First-principles data

Crystal	System	Functional	Remark	Result
amorphous Al2O3 with 7.2 OH/nm²	reaction C3H9Si* + H2O → C3H10OSi + H* at a full inhibitor layer of (dimethylamino)trimethylsilane (bound by SiMe3(NMe2) + H* → SiC3H9* + C2H7N; 2.7 per nm²), 1.11 nm² cell	r2SCAN+rVV10	this method missed its lab check on layers' densities and losses; one patch of a glass that a learned potential made; the slab has a lower form	E(adsorbed products) − E(separated reactants) 0.10 eV; reaction energy including product desorption, relative to the separated reactants 0.47 eV; desorption energy E_des of the gas-phase product 0.37 eV
bare Ru(0001)	reaction Ru(EtCp)(dmpd) → C14H19Ru* + H* (by C-H scission; Ru(EtCp)(dmpd) = (2,4-dimethylpentadienyl)(ethylcyclopentadienyl)ruthenium) at a full inhibitor layer of pyridine (bound by pyridine → pyridine*; 2.5 per nm²), less one molecule per cell,, 1.57 nm² cell	rev-vdW-DF2//r2SCAN+rVV10	not checked against measurements; an unconfirmed saddle	ΔE_TS (vs. separated reactants) -0.70 eV; activation barrier from the adsorbed state 0.31 eV; inhibitor-induced shift in transition-state energy (inhibited minus uninhibited surface, each at its best site) 0.47 eV
Cl_O in amorphous In-Ga-Zn-O (In:Ga:Zn = 3:1:1)	at an O site originally bonded to Zn at 1.96 Å, Zn at 2.06 Å, In at 2.08 Å, Zn at 2.14 Å, Fermi level at the conduction band minimum, against ½Cl2 and ½O2	HISS	a learned potential made the glass; not checked against measurements; one site in one model; the ion has left its site, so it's more like an interstitial near a neutral vacancy	defect formation energy E^f[X^q] for q = -1 2.63 eV
isolated neutral Ga–Mo diatomic system	lowest electronic state found, relative to the separate atoms	scalar-relativistic r2SCAN	not checked against measurements	interaction energy ΔE_int at 1.3 Å 38.89 eV; interaction energy ΔE_int at 1.4 Å 24.99 eV; interaction energy ΔE_int at 1.5 Å 15.91 eV; interaction energy ΔE_int at 1.6 Å 9.982 eV; interaction energy ΔE_int at 1.8 Å 3.640 eV; interaction energy ΔE_int at 2 Å 0.690 eV